First-principles data

Rb3Np(PO4)2 (space group P-3m1) by r2SCAN+U => number of 3p electrons per phosphorus atom in filled states 1.1, DOS-weighted average of E − E_VBM over occupied P 3p states -7.11 eV, number of 2p electrons per oxygen atom in filled states 5.0, DOS-weighted average of E − E_VBM over occupied O 2p states -4.85 eV
MgZrP (space group P4/nmm) by r²SCAN => number of 4d electrons per zirconium atom in filled states 3.4, occupied Zr 4d band centre relative to EF -1.88 eV, number of 3p electrons per phosphorus atom in filled states 4.3, occupied P 3p band centre relative to EF -3.54 eV
La2Ga2Sn (space group Cmcm) by r²SCAN => number of 5d electrons per lanthanum atom in filled states 2.1, occupied La 5d band centre relative to EF -1.64 eV, number of 4f electrons per lanthanum atom in filled states 0.1, occupied La 4f band centre relative to EF -1.39 eV, number of 4s electrons per gallium atom in filled states 1.0, occupied Ga 4s band centre relative to EF -6.61 eV
SrCaAg2Br6 (space group R3) by r2SCAN+rVV10 => number of 4d electrons per silver atom in filled states 9.9, DOS-weighted average of E − E_VBM over occupied Ag 4d states -2.29 eV, number of 4p electrons per bromine atom in filled states 5.7, DOS-weighted average of E − E_VBM over occupied Br 4p states -2.51 eV
(NH4)2C6O8N6 (space group C2/m) by r2SCAN+rVV10 => number of 2p electrons per nitrogen atom in filled states 2.9, DOS-weighted average of E − E_VBM over occupied N 2p states -7.20 eV
LaPdCu (space group C2/m) by r²SCAN => number of 5d electrons per lanthanum atom in filled states 2.2, occupied La 5d band centre relative to EF -2.53 eV, number of 4f electrons per lanthanum atom in filled states 0.2, occupied La 4f band centre relative to EF -2.29 eV, number of 4d electrons per palladium atom in filled states 9.3, occupied Pd 4d band centre relative to EF -3.19 eV
U4Tc7Si6 (space group Im-3m) by r²SCAN => number of 6d electrons per uranium atom in filled states 3.2, occupied U 6d band centre relative to EF -3.29 eV, number of 5f electrons per uranium atom in filled states 2.9, occupied U 5f band centre relative to EF -1.11 eV, number of 4d electrons per technetium atom in filled states 6.1, occupied Tc 4d band centre relative to EF -2.35 eV
Sr2BiO4 (space group Pbam) by r²SCAN => number of 6s electrons per bismuth atom in filled states 1.5, occupied Bi 6s band centre relative to EF -9.44 eV, number of 6p electrons per bismuth atom in filled states 1.3, occupied Bi 6p band centre relative to EF -4.76 eV, number of 2p electrons per oxygen atom in filled states 5.1, occupied O 2p band centre relative to EF -3.02 eV
La5BiTe4 (space group I4/mmm) by r2SCAN+rVV10 => number of 5d electrons per lanthanum atom in filled states 2.2, number of 4f electrons per lanthanum atom in filled states 0.2, occupied La 4f band centre relative to EF -1.91 eV, number of 6s electrons per bismuth atom in filled states 1.5, occupied Bi 6s band centre relative to EF -10.94 eV, number of 6p electrons per bismuth atom in filled states 3.7
Ag2Nb4O11 (space group R3c) by r²SCAN => number of 4d electrons per silver atom in filled states 9.9, DOS-weighted average of E − E_VBM over occupied Ag 4d states -1.08 eV, number of 4d electrons per niobium atom in filled states 2.5, DOS-weighted average of E − E_VBM over occupied Nb 4d states -4.27 eV, number of 2p electrons per oxygen atom in filled states 4.9, DOS-weighted average of E − E_VBM over occupied O 2p states -2.93 eV
ScHf (space group P-6m2) by r²SCAN => number of 3d electrons per scandium atom in filled states 1.9, occupied Sc 3d band centre relative to EF -1.01 eV, number of 5d electrons per hafnium atom in filled states 3.1, occupied Hf 5d band centre relative to EF -1.21 eV
PdPtAuTe4 (space group Imma) by r2SCAN+rVV10 => number of 5s electrons per tellurium atom in filled states 1.9, occupied Te 5s band centre relative to EF -12.00 eV, number of 5p electrons per tellurium atom in filled states 4.2, occupied Te 5p band centre relative to EF -3.77 eV
MgV4Ir5 (space group P4/mmm) by r²SCAN => number of 3d electrons per vanadium atom in filled states 3.8, occupied V 3d band centre relative to EF -2.45 eV, number of 5d electrons per iridium atom in filled states 8.0, occupied Ir 5d band centre relative to EF -3.45 eV
Zr4IrN2 (space group Cmcm) by r²SCAN => number of 4d electrons per zirconium atom in filled states 2.7, occupied Zr 4d band centre relative to EF -2.84 eV, number of 5d electrons per iridium atom in filled states 7.9, occupied Ir 5d band centre relative to EF -3.32 eV, number of 2p electrons per nitrogen atom in filled states 4.1, occupied N 2p band centre relative to EF -4.81 eV
Li4CuAl3O8 (space group R-3m) by r²SCAN => number of 3d electrons per copper atom in filled states 8.9, DOS-weighted average of E − E_VBM over occupied Cu 3d states -3.78 eV, number of 3p electrons per aluminum atom in filled states 0.7, DOS-weighted average of E − E_VBM over occupied Al 3p states -4.31 eV, number of 2p electrons per oxygen atom in filled states 5.2, DOS-weighted average of E − E_VBM over occupied O 2p states -3.06 eV
WPd6Zn (space group P4/mmm) by r²SCAN => number of 5d electrons per tungsten atom in filled states 4.7, occupied W 5d band centre relative to EF -3.70 eV, number of 4d electrons per palladium atom in filled states 9.3, occupied Pd 4d band centre relative to EF -3.38 eV, number of 3d electrons per zinc atom in filled states 10, occupied Zn 3d band centre relative to EF -7.27 eV